GaNiFeNb(100) in I4̄m2, No. 119, 5.8 Å slab; HSE; calculated band-gap energy: 0.00 eV
AuPt₄(100) in I4/m, No. 87, 9.4 Å slab; HISS; calculated band-gap energy: 0.00 eV
TiV5, (110) film, about 14 Å thick ({211} on the underlying cubic axes), with Cr for the outermost V; HSE; calculated band-gap energy: 0.00 eV
Au₇PdCu in P312, No. 149; HSE; calculated band-gap energy: 0.00 eV
CrHf₂Si₂(100) in P4/mbm, No. 127, 16.0 Å slab; HSE; calculated band-gap energy: 0.00 eV
Co₃Mn₃Si₂(112̄0) in R3m, No. 160, 5.9 Å slab; HSE; calculated band-gap energy: 0.00 eV
BeAg2SiSe4 in I-4; HLE17; calculated band-gap energy: 2.20 eV
ZrCaO₃, thin film exposing the (010) face, film thickness ~10 Å, plane indexed on the ordered lattice, Zn replacing the outermost Ca atoms; HSE; calculated band-gap energy: 3.78 eV